First-principles data

At the r2SCAN meta-GGA level, MnKCl₃ in No. 221 (at a pressure of 2 GPa) shows a net spin moment of 0.0 Bohr magnetons per atom. According to DFT (PBEsol), MnYbSb₂ in No. 129 (up-up-down-down spin configuration) (remark: 4f moments left out) has a net spin moment of 0.0 Bohr magnetons per atom. At the DFT (PBEsol) level, RhFe₇V₄Si₄ in No. 215 (lattice parameters set to Mn₄Fe₇RhSi₄ values) shows a net spin moment of 0.3 Bohr magnetons per atom. At the PBEsol+U level, NiSr₂O₄ in No. 227 shows a net spin moment of 0.6 Bohr magnetons per atom. According to HSE06 hybrid DFT, SnMnTl₄F₁₂ in No. 166 (at a pressure of 6 GPa) has a net spin moment of 0.2 Bohr magnetons per atom. At the rMS-RPBEl level, Co₄RuNb in No. 216 shows a net spin moment of 1.1 Bohr magnetons per atom. According to r2SCAN meta-GGA, CuPtCo₅ in No. 107 (applied [110]–[001] shear of +1.5%) has a net spin moment of 1.4 Bohr magnetons per atom. According to HSE06 hybrid DFT, PbNiC2O6 in R-3m (at 5 GPa) has a net spin moment of 0.2 Bohr magnetons per atom. According to BEEF-vdW, Cu₂Fe₃Ho in No. 191 has a net spin moment of 1.8 Bohr magnetons per atom. According to optB86b-vdW, GaFeMo in No. 44 (ferromagnetic alignment) has a net spin moment of 0.0 Bohr magnetons per atom. At the r²SCAN+SOC level, L12 Fe3Pt in Pm-3m shows a net spin moment of 2.3 Bohr magnetons per atom. Experiment gives Fe3Pt (Pm-3m) a saturation moment per atom of 2.2 μB (Cu3Au (L1_2) type, ordered, extrapolated to 0 K, magnetization). According to DFT (PBEsol), MoTiZrO₆ in No. 8 has a net spin moment of 0.2 Bohr magnetons per atom. According to WC, MnGe₂ in No. 139 has a net spin moment of 0.3 Bohr magnetons per atom. According to HSE06 hybrid DFT, Os₂PuSi₂ in No. 139 has a net spin moment of 1.0 Bohr magnetons per atom. At the DFT (PBEsol) level, FeCo4Mn8 in C2/m (at 8 GPa) (remark: doubtful) shows a net spin moment of 0.1 Bohr magnetons per atom. At the optPBE-vdW level, Ni₁₂PtSn₃ in No. 123 shows a net spin moment of 0.1 Bohr magnetons per atom. At the DFT (PBEsol) level, PtFe₇ in No. 47 (lattice parameters set to Fe₇Ni values) shows a net spin moment of 2.1 Bohr magnetons per atom. According to AM05, MnPdLaGe₂ in No. 119 (ferromagnetic alignment) has a net spin moment of 0.7 Bohr magnetons per atom. According to TASK, HfCo2Ni2In3 in P-4m2 has a net spin moment of 0.4 Bohr magnetons per atom. At the r2SCAN meta-GGA level, hcp Co in P63/mmc shows a net spin moment of 1.8 Bohr magnetons per atom. In experiments on it, the saturation moment per atom is 1.751 μB. At the r²SCAN+D3(BJ)-ATM level, C4H12Cl2CuN20 in P4nc shows a net spin moment of 0.0 Bohr magnetons per atom. At the r2SCAN meta-GGA level, RuLaCa₂O₆ in No. 12 shows a net spin moment of 0.3 Bohr magnetons per atom. At the r2SCAN meta-GGA level, Mn2Co3NiAu2N in Fmm2 (-1.5% biaxial strain in the (001) plane) shows a net spin moment of 1.4 Bohr magnetons per atom. At the DFT-LDA level, CsMnCl3 in Pm-3m (-1.5% biaxial strain in the (001) plane) shows a net spin moment of 0.0 Bohr magnetons per atom.